{"formula": "potassium manganese chloride (KMnCl3)", "sg": "P-1, no. 2", "xc": "r2SCAN meta-GGA", "lattice constant a [Å]": 5.919, "lattice constant b [Å]": 7.550, "lattice constant c [Å]": 8.140}
{"formula": "Cs3O4Ta", "sg": "I-42m, no. 121", "case": "(100)-oriented surface, 6.1 Å thin film", "xc": "HSE12s", "calculated band gap [eV]": 4.10}
{"formula": "Si2Te", "sg": "Cmcm, no. 63", "case": "2D sheet, 1 layer thick", "xc": "r2SCAN+rVV10", "work function [eV]": 4.15}
{"formula": "AsIn5NP3", "sg": "Cm, no. 8", "xc": "PET-OMAD-S+D3(BJ) (machine-learned potential)", "volume [Å³/atom]": 22.9}
{"formula": "CGaTi2", "sg": "R-3m, no. 166", "case": "neutral interstitial C (C_i), supercell size: 64 atoms", "xc": "v2-sregTM", "density of states within about 0.4 eV of the Fermi level [states/eV per atom]": 0.395}
{"formula": "Al3NP2", "sg": "P3m1, no. 156", "case": "neutral missing N atom (V_N) (4-fold site), supercell size: 36 atoms", "xc": "DFT-LDA", "remark": "doubtful", "net spin moment of the cell [μB]": 0.005, "largest spin moment on one atom [μB]": 0.000}
{"formula": "K2TeI4", "sg": "I4/mmm", "case": "neutral I vacancy, 28-atom cell", "xc": "sX-LDA", "calculated widest gap near the Fermi level [eV]": 1.116, "calculated gap between filled and empty levels [eV]": 1.116, "net spin moment of the cell [μB]": 1, "largest spin moment on one atom [μB]": 0.534}
{"formula": "La3P2S", "sg": "P-3m1, no. 164", "case": "(11-20)-oriented surface, 6.3 Å thin film", "xc": "MACE-MPA-0 (machine-learned potential)", "surface energy [J/m2]": 1.16}
{"formula": "B2 ruthenium aluminide", "sg": "Pm-3m, no. 221", "case": "Be incorporated on the Al sublattice (Be_Al), dopant: Be, 12.5%", "xc": "MS-PBEl", "remark": "doubtful", "density of states within about 0.4 eV of the Fermi level [states/eV per atom]": 0.818}
{"formula": "AuLaPtSi2", "sg": "P4/nmm, no. 129", "case": "(100)-oriented surface, 8.6 Å thin film", "xc": "SCAN+rVV10", "density of states within about 0.2 eV of the Fermi level [states/eV per atom]": 0.548}
{"formula": "FePt4PdP", "sg": "P4/mmm", "case": "neutral Pt-on-Pd antisite, 28-atom cell", "xc": "r2SCAN meta-GGA", "remark": "not the ground state", "density of states within about 0.4 eV of the Fermi level [states/eV per atom]": 0.411, "spin polarisation near the Fermi level [%]": -42.89, "net spin moment of the cell [μB]": 18.39, "largest spin moment on one atom [μB]": 3.620}
{"formula": "tolovkite (IrSbS)", "sg": "P213", "case": "Br substituting for S, 1 in 8", "xc": "rMGGAC", "remark": "doubtful: the moment doesn't fit the electron count, so bands are partly filled on this k-mesh", "net spin moment of the cell [μB]": 0.782, "largest spin moment on one atom [μB]": 0.107}